First-principles data

crystal; symmetry; case; theory; result; measured
Si2Te; No. 63; temperature: 300, grain: 1; Boltzmann equation in r2SCAN+rVV10; "mean fractional phonon linewidth at room temperature from r²SCAN Boltzmann transport calculations 0.76 %; r2SCAN BTE coherent share of κ_lat at room temperature 0.37 %"; -
ordered Mg0.5Zn0.5Te0.5Se0.5; No. 160; -; HSE06; "computed lowest direct bandgap 2.45 eV; ρ 4.41 g/cm³; energy relative to the most stable decomposition products 26 meV atom⁻¹"; -
TaBO4; No. 141; -; r2SCAN; "ρ 8.00 g/cm³; energy relative to the most stable decomposition products -68 meV atom⁻¹; cohesive energy (E_coh) 7.18 eV per atom"; density = 7.86 g/cm³ (behierite)
SnW2O8; P2/c; -; r2SCAN; "modulus of rigidity 60 GPa; E-modulus 153 GPa"; -
Ta-Os compound Ta8Os; No. 139; -; r2SCAN+rVV10; E_f -0.16 eV per atom; -
Bi3InS6 (bismuth indium sulfide); No. 160; -; AMSET (on HSE06's bands); "μe in the photodiode 74.6 cm²/Vs; hole drift mobility in the photodiode 24.7 cm²/Vs"; -
ordered AgGaTe0.5Se1.5; No. 5; -; strained cells' stresses (r2SCAN+rVV10); longitudinal modulus M passed to AMSET 77 GPa; -
Ta-Ga compound TaGa; No. 123; -; r2SCAN, from the Fermi surface; ⟨ωp⟩ 6.41 eV; -
Y5Os2O12 (yttrium osmium oxide); No. 12; -; r2SCAN; "ρ 6.79 g/cm³; energy relative to the most stable decomposition products 7 meV atom⁻¹; cohesive energy (E_coh) 6.71 eV per atom"; -
HgAg2GeTe2S2; No. 5; -; r2SCAN with spin-orbit coupling; electronic band gap (r2SCAN meta-GGA, SOC included) 0.37 eV; -
stannite-type ZnCu2SiTe4; -; -; r2SCAN+rVV10; "lattice thermal conductivity along the a axis at room temperature from the Boltzmann transport equation with r2SCAN 9.93 W/m-K; lattice thermal conductivity along the b axis at room temperature (BTE, r2SCAN) 9.93 W/m-K; phonon thermal conductivity along the c axis at room temperature from r2SCAN Boltzmann transport calculations 8.02 W/m-K; MFP below which phonons contribute 50% of κ_lat at room temperature (r²SCAN, BTE) 150.0 nm; mean κ_lat at room temperature with no phonon–isotope scattering (r2SCAN phonon BTE) 9.53 W/m-K; relative weight of four-phonon processes in the scattering of heat-conducting phonons at room temperature (r2SCAN Boltzmann transport) 17.0 %"; -
Ca2GeO4; No. 164; (20-21)-oriented surface; r2SCAN; E_surf 1.07 J/m^2; -
Mn-Fe-Co compound MnFe2Co3; No. 123; -; r2SCAN, with independent particles; "imaginary part of the film's refractive index at 365 nm 3.44; refractive index n of the film at 365 nm 2.86"; -
Pb2Ga2S5 (lead gallium sulfide); No. 61; -; HSE06, with r2SCAN's spin-orbit correction; computed photodiode band gap 1.97 eV; -
Ba7In3O2; Cmmm; -; r2SCAN, from the optical spectrum; free-carrier plasma frequency ωp 1.84 eV; -
ZrPdSb (zirconium palladium antimonide); No. 62; (210)-oriented surface; PBEsol; vacuum work function 4.21 eV; -